At the DFT (PBEsol) level, ordered AlP₀.₅As₀.₅ (P3m1) (shear strain of +3.6% between the [11̄00] and [0001] directions) (remark: doubtful) shows an effective mass of electrons of 0.32 m_e.
According to DFT (PBE), CdMgO₆Zn₄ (P2/m) ((001) plane strained biaxially by -0.8%) has an effective mass of electrons of 0.18 m_e.
According to r2SCAN meta-GGA, Al₇As₆Sb (I4̄m2) has an effective mass of electrons of 0.35 m_e.
According to r2SCAN+rVV10, ordered CuGa₀.₅Al₀.₅O₂ (P3̄m1) has an effective mass of electrons of 0.57 m_e.